1. non-crystalline Ta<sub>2</sub>O<sub>5</sub> with 4.7 surface OH groups per square nanometer, reaction HfCp2Cl2 → HfC10H10Cl* + Cl* (HfCp2Cl2 = dichlorobis(cyclopentadienyl)hafnium), 1.27 nm² supercell: r2SCAN+rVV10 (remark: this method missed its lab check on barriers; one patch of a glass that a learned potential made; the slab has a lower form) E<sub>a</sub> from the adsorbed state 0.72 eV, apparent barrier (transition state vs. separated reactants) -0.75 eV
2. free-standing (100) slab of monoclinic (P21/c) HfO<sub>2</sub> with 6 cation layers, after adsorption of 4 H<sub>2</sub>O per 27 Å² on each of the two surfaces: r2SCAN+rVV10 (remark: not checked against measurements) average charge from Bader analysis for surface H<sub>2</sub>O not attached to any cation 0.00 e
3. In-Ga-Zn oxide (amorphous, 2:2:1 metal atomic ratio), In atom (bonded to 6 O; 2.64 Å from the defect) at interstitial H (charge +1; as a hydroxyl; nearest metals Zn at 2.3 Å, In at 2.5 Å, Zn at 2.6 Å, In at 2.6 Å and In at 2.8 Å): r²SCAN (remark: not checked against measurements; a learned potential made the glass; without the cell's charged background, about 0.2 eV higher per unit of positive charge; with the core hole its sign may differ) ΔE<sub>B</sub>(In 1s, initial state) with respect to the pristine-film In average -0.14 eV, initial-state chemical shift of the In 1s XPS binding energy from the same atom's defect-free value 0.15 eV
4. cyclo[CH<sub>2</sub>CH<sub>2</sub>CH<sub>2</sub>CHCHCH]* → chd* + H* on Ir(211), chd: 1,3-cyclohexadiene: harmonic transition-state theory on optB88-vdW//rev-vdW-DF2 (remark: the same calculation in rev-vdW-DF2 missed its lab check on barriers) 200 °C forward rate constant, log10(k/s⁻¹) 8.6, 300 °C forward rate constant, log10(k/s⁻¹) 9.3, 400 °C forward rate constant, log10(k/s⁻¹) 9.8, log10 k<sub>b</sub> (s⁻¹ per site, unit coverages) at 300 °C 4.2
5. wurtzite GaN in P6<sub>3</sub>mc, vacancy–Sn complex (V<sub>N</sub>–Sn<sub>Ga</sub>), spin-polarized, total moment 0 μB at charge state +2 and 1 μB at charge state +1: DD-r2SCAN (remark: such values missed their lab check) lattice relaxation energy in charge state +2, starting from the relaxed structure of charge state +1 0.77 eV, electron–phonon coupling strength (Huang–Rhys factor) in charge state +2, from the geometry of charge state +1 29, effective vibrational energy ħΩ of the charge +2 state along the +2/+1 configuration coordinate 23 meV, lattice relaxation energy in charge state +1, starting from the relaxed structure of charge state +2 0.66 eV, electron–phonon coupling strength (Huang–Rhys factor) in charge state +1, from the geometry of charge state +2 23, effective vibrational energy ħΩ of the charge +1 state along the +2/+1 configuration coordinate 24 meV
6. *SiHN(C(CH<sub>3</sub>)(NCH(CH<sub>3</sub>)<sub>2</sub>))(CH(CH<sub>3</sub>)<sub>2</sub>) → *SiN(C(CH<sub>3</sub>)(NCH(CH<sub>3</sub>)<sub>2</sub>))(CH(CH<sub>3</sub>)<sub>2</sub>) + *H step on copper (111): rev-vdW-DF2 transition-state Si–H bond length for the bond being broken 2.09 Å, magnitude of the imaginary frequency at the transition state in the rigid-slab approximation 483 cm-1, Q<sub>ads</sub>^TS (Bader, net) 0.14 e, ΔE<sub>ZPE</sub>‡ for the forward reaction -0.08 eV
7. LuHCl in R-3m, r2SCAN structure: GGA-PBEsol (remark: without dispersion, so weakly bound layers or chains may lie too far apart) (ρ₀λ)_a, constant mean free path 46.7 ×10⁻¹⁶ Ω m², resistivity–mean free path product for transport along c, constant-λ approximation 1310 ×10⁻¹⁶ Ω m², constant-mean-free-path ρλ (harmonic mean over the three principal axes) 68.9 ×10⁻¹⁶ Ω m²
8. one Zr atom on free-standing pristine monolayer 1T-ZrS2: HSE06+rVV10 on r2SCAN+rVV10 geometries (remark: not checked against measurements) permeation barrier across the sheet, referenced to the landing site 2.52 eV